Computed values

With AM05, we obtain for Ag4Ge2S4TeSe in Cm (biaxially strained by +2% in the (001) plane) a hole mass (harmonic mean over directions) of 0.197 m_e.
Calculations on HfH2Te2 in C2/m with RPA@r2SCAN yield a formation energy of -0.52 eV per atom.